DFT results

Q: What does r²SCAN give for Remeika phase Sn$_{13}$Ir$_{4}$Sm$_{3}$?
A: The nearest-neighbour Ir–Sn distance is 2.67 Å, the nearest-neighbour Sn–Sn distance is 2.96 Å and the nearest-neighbour Sm–Sn distance is 3.41 Å.